Computed values

We ran AM05 on Pd2CoMn (Pmmm) (+1% uniaxial strain along [001]) and found that its net moment is 1.55 μB per atom.

When AlHgGd (P6_3/mmc) (on the lattice of GdHgPb) is calculated with DFT (PBE), the largest spin moment on one atom is 6.888 μB.

We ran DFT (r2SCAN) on MnZnSnO4 (Pnma) and found that its computed gap between filled and empty bands at the mesh's k-points, which can be wider than the band gap (0 if under 0.1 eV) is 0.00 eV.

We ran PW91 on bismuth (P4/nmm) (remark: doubtful) and found that its density of states within about 0.2 eV of the Fermi level is 0.651 states/eV per atom.

We ran revPBE on NiPtPdFe (Pmmm) and found that its computed band gap is 0.00 eV.

When Al3NP2 (P3m1) is calculated with DFT (PBE), the volume is 17.2 Å³ per atom.

We ran DFT (PBE) on erbium monosulfide (F-43m) (-0.75% biaxial strain in the (001) plane) and found that its net moment is 1.19 μB per atom.

We ran PET-OMAD-S (machine-learned potential) on Ag8YK (C2/m) and found that its lowest optical phonon at the zone centre (negative if imaginary) is 39.36 cm⁻¹.